Calculated properties

DFT (r2SCAN) run on RhAl [Pm-3m], Na migration by the vacancy mechanism, on Al's site, paired with a vacancy of Al (remark: not checked against measurements; an upper bound; activation energies built on it missed their lab check) finished: barrier to long-range 3D migration = 2.14 eV, peak energy of the highest impurity–vacancy exchange step, measured from the most strongly bound impurity–vacancy pair = 1.63 eV